Simulation summary

- Ba₂SbO₄ (I4/mmm): PBEsol density ρ 6.44 g/cm^3, energy above the convex hull of competing phases 67 meV per atom, density of states at the Fermi level 0.10 per eV per atom